According to PET-OMat-S (machine-learned potential), Ti2Ta2Pt4Al3Cu5 [Fmm2] (remark: doubtful: the cell and its end members may not have kept one structure) has an energy of mixing ΔE_mix (reference states: TiTaPt2Al4 and TiTaPt2Cu4, both in space group Pmm2) of -12.05 meV atom⁻¹.